We ran hybrid DFT (HSE06) on a Hg atom occupying a Ge lattice site (Hg<sub>Ge</sub>) in tetragonal GeO<sub>2</sub> (charge -1, spin 1/2, about D2h symmetry, nucleus: Hg with 6 O at 2.09 to 2.15 Å, part of the defect and with the most spin) (remark: the isotropic part lacks core polarization) and found that its smallest principal ¹⁹⁹Hg hyperfine interaction constant by absolute value is -1311 MHz, its intermediate-magnitude principal value of the ¹⁹⁹Hg hyperfine tensor is -1312 MHz and its principal ¹⁹⁹Hg hyperfine coupling largest in magnitude is -1867 MHz.

We ran DFT (r2SCAN) on F_O in a-InGaZnO<sub>4</sub> (cooling rate 3 K/ps) (O site originally coordinated by two Ga at 1.84 and 1.86 Å and one In at 2.20 Å) (remark: a learned potential made the glass; not checked against measurements; one site in one model) and found that its Fermi level, counted upwards from the conduction band minimum, at which the ion takes two electrons and parts into a neutral O vacancy and a distant ion (charge +1) is 0.64 eV.